crystal & symmetry & theory & remark & result \\
\hline
TaCuPtPd & I-4m2, #119 & SevenNet-0 (machine-learned potential) & - & energy of formation -0.43 eV/atom \\
Nb8CuAg3 & I4mm, #107 & DFT-PBEsol & - & bulk modulus 172 GPa \\
Mg2Ir3Sb & P-3m1, #164 & DFT-r2SCAN & - & energy of formation -0.35 eV/atom \\
MgYIr2Ga2 & P-3m1, #164 & DFT (LDA) & - & density of states within about 0.2 eV of the Fermi level 0.306 states/eV per atom \\
Ti5TaIr2 & P-4m2, #115 & DFT-PBEsol & - & density of states within about 0.2 eV of the Fermi level 1.212 states/eV per atom \\
InSn & P4/mmm, #123 & DFT-r2SCAN & - & lattice constant a 3.200 Å; lattice constant c 5.258 Å; density 7.204 g/cm³; mean distance to the nearest neighbour 3.200 Å \\
Sr4CdPbP2As2 & Pm, #6 & DFT (LDA) & doubtful: the gap is so narrow that the bands may be inverted & mean electron mass 0.71 m_e \\
LuInN2 & I41/amd, #141 & vdW-DF-cx & doubtful: it includes the strain energy of another functional's geometry & energy of formation -1.10 eV/atom \\